DFT (PBE) predicts that CuCrO4 in Cmcm has a mass density of 3.98 g/cc, a formation energy with respect to competing phases of 24 meV atom⁻¹ and a cohesive energy per atom of 4.68 eV/atom.
r2SCAN+rVV10 predicts that CsSb2O3Br in Fmm2 has an E_f of -1.60 eV/atom.
DFT (r2SCAN) predicts that ZrTi3N5 in Cm has a magnetic moment per atom of 0.00 μ_B/atom.
hybrid DFT (HSE06) predicts that Na2ZrBr6 in P-31m, trigonal has a calculated bandgap energy of 3.79 eV.